Simulation summary

| Crystal | Case | Functional | Remark | Result |
|---|---|---|---|---|
| gaseous RhCp(NH3) | name: ammine(cyclopentadienyl)rhodium | CCSD(T)//ωB97X-D3(BJ) | not checked against measurements; spin-contaminated; the ion is at best metastable; a dipole-bound anion wouldn't show in this basis | adiabatic electron affinity (rearranged anion) -0.03 eV |
| silanol-terminated SiO₂ (α-cristobalite, (101) face) with 4.9 single ≡Si–OH sites per nm² | N atom (in C10H31N5Ta; bonded to 2 C and Ta; one of 4 alike) of reacted Ta(NMe2)5 (turned into C10H31N5Ta (with H from the slab, on O)), at a coverage of 0.61/nm² | PBEsol ΔSCF on r2SCAN+rVV10 geometries | not checked against measurements; other products may be lower | N 1s core-level shift vs. N bonded to 2 C and Ta in gas-phase Ta(NMe2)5, averaged over 5 such atoms 0.30 eV |
| amorphous In-Zn oxide (In:Zn = 2:1) | Zn atom (neighbours O at 2.00, 2.01, 2.13 and 2.32 Å; H at 1.74 Å; nearest metal In at 3.11 Å; 1.74 Å from the defect) at an O vacancy with one H 3.3 Å away (charge -1; as H on metal; the missing O was bonded to 3 In and 1 Zn; the metals nearest to the vacant site are In at 1.8 Å, In at 1.9 Å, In at 2.0 Å, In at 3.4 Å and In at 3.5 Å) | LAK on r2SCAN geometries | such values missed their lab check; a learned potential made the glass; metals trap two of the electrons, and in HSE06 such forms are almost never as stable as charge +1 | C_Q(⁶⁷Zn) 12.3 MHz; asymmetry η_Q of the quadrupole coupling tensor 0.56 |
| cubic ZnS | germanium atom occupying a zinc lattice site, spin magnetic moments of 1 and 0 μB in charge states +1 and 0, respectively | HISS | such values missed their lab check | reorganization energy in charge state +1, from the optimized geometry of charge state 0 0.67 eV; Huang–Rhys factor in charge state +1, starting from the geometry of charge state 0 20; ħω_eff, charge state q = +1, along the +1/0 configuration coordinate 32 meV; reorganization energy in charge state 0, from the optimized geometry of charge state +1 0.75 eV; Huang–Rhys factor in charge state 0, starting from the geometry of charge state +1 23; ħω_eff, charge state q = 0, along the +1/0 configuration coordinate 31 meV |
| tetragonal rutile SnO₂ | yttrium atom occupying a tin lattice site, spin magnetic moments of 1 and 0 μB in charge states 0 and -1, respectively | hybrid DFT (HSE06) | such energies were too low in their lab check | E_em for electron capture at q = 0 (vertical, if radiative) 1.04 eV; vertical optical ionization energy, hole to the valence band, initial charge state 0 1.82 eV |
| Al(CH₃)Cl* → AlCl* + CH₃* step on a mixed Al/Rh-terminated RhAl(110) slab carrying 5.9 co-adsorbed Al(CH₃) per nm² | surface cell area 1.01 nm² | RPBE//rev-vdW-DF2 | this method puts whole depositions too far uphill; the layer rearranges into a higher form than its reference, and a lower one may exist | ΔE of reaction with adsorbates at infinite separation 1.32 eV |
| Ti diffusion along the Σ5 twist grain boundary on the (001) plane of fcc Al | - | RPBE | the same calculation in r2SCAN missed its lab check | energy of Ti in the substitutional position above its ground-state configuration there 0.00 eV; excess energy of the Ti_Al–V_Al defect complex over the most favorable Ti state there 0.49 eV; energy of interstitial or interstitialcy Ti above the most favourable Ti configuration there 0.96 eV |
| 4H-SiC | complex formed by a nitrogen atom occupying a carbon lattice site and a beryllium atom occupying a silicon lattice site, 4H polytype, charge -1, on the Si site with 4 C at 1.89 to 1.90 Å and the C site with 4 Si at 1.88 to 1.90 Å, atom: N with 3 Si at 1.82 Å and 1 Be at 2.09 Å, part of the defect | HSE06 ΔSCF on r2SCAN geometries | such values missed their lab check | N 1s core-level binding energy shift relative to substitutional N on the C site in charge state +1 -1.71 eV |
| amorphous InGaZnO_x (In/Ga/Zn molar ratio 5/1/6) | Zn atom (with a share of the trapped electrons; neighbours O at 1.92, 2.04 and 2.36 Å; nearest metal Zn at 2.43 Å; 1.55 Å from the defect) at an O vacancy with one H 2.4 Å away (charge -1; as H on metal; the missing O was bonded to 1 In and 2 Zn; the metals nearest to the vacant site are Zn at 1.5 Å, Zn at 1.6 Å, In at 2.4 Å, Zn at 2.8 Å and Zn at 2.9 Å) | DFT (r2SCAN) | not checked against measurements; a learned potential made the glass; it may ionize in a larger cell; metals trap two of the electrons, and in HSE06 such forms are almost never as stable as charge +1; without the cell's charged background, about 0.2 eV higher per unit of positive charge; with the core hole its sign may differ | initial-state zinc 1s core-electron binding energy minus its mean value in the film without defects 0.70 eV; initial-state Zn 1s core-level binding energy shift relative to the same atom in the defect-free structure 0.61 eV |
| surface reaction Ir(CH₂CHCH₂)₃_ads → Ir(CH₂CHCH₂)₂(CH₂CCH₂)_ads + H_ads on Ir(111) with 3.7 × 10¹⁴ cm⁻² of preadsorbed NH | surface cell area 1.61 nm² | optB88-vdW//rev-vdW-DF2 | the same calculation in rev-vdW-DF2 missed its lab check on clean surfaces' barriers; counts from the reactant's rearranged layer; the top may be too high, as its layer is in a higher form than the reactant's; the search may have missed a lower arrangement of the layer; the barrier may be too low, as DFT didn't follow the whole path; it binds differently on the clean surface | ΔΔE_TS (covered − clean, each vs. gas phase) 0.57 eV |
| Si-I | complex formed by selenium on a lattice site and germanium on a lattice site, spin magnetic moments of 1 and 0 μB in charge states +1 and 0, respectively | hybrid DFT (HSE06) | - | (1+/0) donor level above the valence band 0.92 eV; (1+/0) donor level below the conduction band 0.22 eV |
| Si₀.₅Ge₀.₅(100)-(2×1):Cl with one Cl per dimer atom | surface Ge atom (bonded to 2 Si and Ge, and to I of the adsorbate; 2.1 Å below the adsorbate-free surface's top heavy atom) beside reacted SiH2I2 (split into ClH2ISi (with Cl from the slab, with no bond to the surface) and I (on Ge)), at a coverage of 0.82/nm² | r2SCAN ΔSCF on r2SCAN+rVV10 geometries | its lab check passed, but had no case like this; one random arrangement of the alloy; a 3p hole stands in for the 3d one; other products may be lower | E_B(Ge 3d5/2) (adsorbate-free surface E_vac = 0, calibrated to one experimental line) 35.35 eV; XPS chemical shift of Ge 3d5/2 from the substrate component 0.36 eV; initial-state Ge 3d5/2 chemical shift referenced to the substrate signal 0.24 eV; final-state (screening) contribution to the Ge 3d5/2 binding energy shift from the substrate line 0.12 eV |
| antipolar Pbca-Hf₀.₅Zr₀.₅O₂ with 12.5% of the host cations replaced by terbium and 3.12% of the oxygen sites left vacant to compensate | 0 GPa, Hf₁₄Zr₁₄Tb₄O₆₂ quasirandom supercell, single configuration | DFT (LDA) | not checked against measurements | shortest axis of the pseudocubic unit cell 5.036 angstrom; intermediate pseudocubic lattice constant 5.083 angstrom; longest edge of the pseudocubic cell 5.185 angstrom |
| rupture of the silicon–oxygen bond of the low-k organosilicate model compound Si(OSiH₃)(CH₃)₂-OSiH₃ by the H₂PO₄⁻ anion in an aqueous medium | microsolvated by 3 extra waters, 1 mol/L etchant, associative route | ωB97M-V/SMD//B3LYP-D4 | this method missed its lab check | gas-phase electronic contribution to ΔG‡ at 25 °C -112.1 kJ/mol; continuum solvation contribution to ΔG‡ at 25 °C 138.0 kJ/mol; vibrational zero-point term in the activation Gibbs energy at T = 25 °C 2.4 kJ/mol; thermal enthalpy component of the free energy barrier at 25 °C -1.9 kJ/mol; activation entropy term −TΔS‡ at 25 °C 60.3 kJ/mol |
| bare MgO(100) | reaction MgCl2(N2H4)2* + 2 H* (on O) → Mg vacancy holding 2 H + MgCl2(N2H4)2(g) at a top Mg atom (originally bonded to 5 O), 1.41 nm² cell | rev-vdW-DF2//r2SCAN+rVV10 | not checked against measurements; a state may be metastable | etch product desorption energy 2.59 eV |
| gaseous SiClBr2I | name: dibromochloroiodosilane | binary-encounter-Bethe (BEB) theory on G0W0 levels//ωB97X-D3(BJ) | not checked against measurements | 100 eV total electron ionisation (EI) cross-section 18.2 Å²; 200 eV total electron ionisation (EI) cross-section 13.5 Å²; 500 eV total electron ionisation (EI) cross-section 7.49 Å²; 1000 eV total electron ionisation (EI) cross-section 4.43 Å² |